Compound; Space group; System; Functional; Remark; Result
clean (110) facet of RuAl; -; ordered monolayer of the thiol C11H22S (R-SH → RS* + ½ H2, R = undec-10-enyl), 3.19 molecules/nm², 2 per cell; r2SCAN+rVV10 on rev-vdW-DF2 geometries; "this kind of calculation missed its lab check; r2SCAN+rVV10's magnetism here may be an artefact; such changes were mostly too negative"; coating-induced work function change -0.95 eV
MoN; Pnma; C trapped at a vacancy of Mo, C next to 1 N, host N displaced off the lattice sites; DFT (r2SCAN); -; "net Bader charge of carbon -0.30 e; Bader atomic volume of carbon 7.6 Å3"